Task: estimate the r²SCAN result for InY2Ge2 (space group Cmmm, orthorhombic).
Answer: L* 80, CIELAB a* 1, colour coordinate b* 6 and C*ab 6

Task: estimate the r²SCAN result for InLa6Ge2 (space group Immm, orthorhombic).
Answer: total magnetic moment per atom 0.10 μB per atom

Task: estimate the HSE06 result for Na2VBr2Cl2 (space group Cmmm).
Answer: calculated VBM–CBM gap 4.33 eV

Q: What does r2SCAN+rVV10 give for C28H18N6O10Zn2 (space group P-1, triclinic)?
A: The me* is 4.50 mₑ.

Task: estimate the r²SCAN result for AlRh2Ca2 (space group C2/c, monoclinic) (remark: metallic, and in good metals electrons carry most of the heat).
Answer: B/G 2.38, longitudinal sound velocity 4.94 km/s, transverse speed of sound 2.56 km/s, mean acoustic wave velocity 2.87 km/s, Debye characteristic temperature 311 K and minimum lattice contribution to the thermal conductivity 0.74 W m⁻¹ K⁻¹

Q: What does r²SCAN give for PtRh5Fe2 (space group I4/mmm, tetragonal)?
A: The E_f is -0.15 eV atom⁻¹.

Q: What does r2SCAN+SOC give for Bi2Ag2Na3Rb (space group Pm, monoclinic)?
A: The r²SCAN bandgap including SOC is 0.36 eV.

Task: estimate the r²SCAN result for TaRuO4 (space group I41md, tetragonal).
Answer: average volume of ruthenium atoms by Bader partitioning 11.5 Å³, average volume of tantalum atoms by Bader partitioning 9.1 Å³ and average volume of oxygen atoms by Bader partitioning 11.7 Å³

Task: estimate the r²SCAN result for BiAgO3 (space group Cmmm, orthorhombic).
Answer: density of states at the Fermi energy 0.22 per eV per atom

Q: What does r2SCAN+rVV10 give for La6SeS5 (space group C2/m, monoclinic)?
A: The C44 is 68.2 GPa, the C55 is 67.6 GPa, the C66 is 44.9 GPa, the C15 is -31.9 GPa, the C25 is 32.5 GPa and the C35 is 0.2 GPa.

Task: estimate the r²SCAN result for BiInNbO6 (space group P42nm).
Answer: average volume of bismuth atoms by Bader partitioning 15.3 Å³, average volume of indium atoms by Bader partitioning 11.7 Å³, average volume of niobium atoms by Bader partitioning 9.2 Å³ and average volume of oxygen atoms by Bader partitioning 13.8 Å³

Task: estimate the r²SCAN result for Co3Zr2Sc2 (space group I213, cubic).
Answer: ⟨q_Bader⟩(Sc) 1.34 e, ⟨q_Bader⟩(Zr) 1.26 e and ⟨q_Bader⟩(Co) -1.73 e